At the PBEsol level, Zr3Ge3N8 [#5] shows a volume per atom of 12.6 Å³ per atom.

According to PBEsol, β-quartz GeO2 [P6222] (at 4 GPa) (remark: doubtful) has an orientationally averaged effective hole mass (harmonic average) of 3.402 m0.